{"compound": "LiLuMg18Se16S4", "space_group": "P4/m", "method": "r2SCAN", "calculated Kane energy at the minimum direct band gap [eV]": 0.00}
{"compound": "Ba2VN3", "space_group": "Cmce", "method": "r2SCAN", "calculated Kane energy at the minimum direct band gap [eV]": 0.00, "calculated blueshift of the optical absorption onset from the electronic band gap [eV]": 0.23}
{"compound": "Ga2SnS3", "space_group": "P3m1", "method": "r2SCAN+rVV10", "calculated Kane energy at the minimum direct band gap [eV]": 2.00}
{"compound": "GaN5", "space_group": "Cm", "method": "r2SCAN", "calculated Kane energy at the minimum direct band gap [eV]": 1.94}
{"compound": "Li2BaNb4O8", "space_group": "P21/m", "method": "r2SCAN+rVV10", "calculated Kane energy at the minimum direct band gap [eV]": 0.00}
{"compound": "InSnAsSe", "space_group": "P3m1", "method": "r2SCAN+rVV10", "calculated Kane energy at the minimum direct band gap [eV]": 2.19}
{"compound": "ordered Hf0.5Ti0.5SnO3", "space_group": "R3m", "system": "gap: HSE06, wavelength: 589, thickness: 500", "method": "r2SCAN", "calculated Kane energy at the minimum direct band gap [eV]": 0.35}
{"compound": "cuprous ferrite", "space_group": "Pna2_1", "method": "r2SCAN+U", "calculated Kane energy at the minimum direct band gap [eV]": 0.00, "calculated blueshift of the optical absorption onset from the electronic band gap [eV]": 0.30, "birefringence at a wavelength of 589 nm": 0.821, "589 nm refractive index": 2.96}